First-principles data

r2SCAN+rVV10//rev-vdW-DF2 run on AlClF* → AlCl* + F* on D0₂₃-ZrAl3(110), Al-terminated (remark: the same calculation in rev-vdW-DF2 missed its lab check) finished: transition-state energy relative to the adsorbed reactant = 0.60 eV
r2SCAN on HSE06 geometries run on monoclinic ZrO2 in P21/c, Mg on Zr's site next to a vacancy of O, charge -1, spin 1/2, on the O site with 3 Zr at a mean 2.09 Å, about C1 symmetry, nucleus: Zr with 6 O at 2.04 to 2.26 Å, with the most spin (remark: hardly checked against measurements for such a metal; the orbital term is left out, and may be large; the isotropic part lacks core polarization; in a test radical the isotropic part was over 25% off the all-electron value) finished: ⁹¹Zr dipolar hyperfine term T (A∥ = a_iso + 2T) = -15.0 MHz
B3LYP-D4/C-PCM with no outer waters run on [Mo(C4H4O6)(H2O)3]⁺(aq), octahedral, quartet, ligand bound by 1 alcohol OH and 2 carboxyl O, protonated at alcohol O and coordinated alcohol O; ligand, in any protonation state: L-tartrate finished: maximum harmonic vibrational wavenumber = 3790 1/cm
binary-encounter-Bethe (BEB) theory on G0W0 levels//ωB97X-D3(BJ) run on gaseous SnMe2(tBu), name: (tert-butyl)dimethyltin (remark: this method missed its lab check) finished: maximum total ionisation cross section by electron impact = 23.4 Å²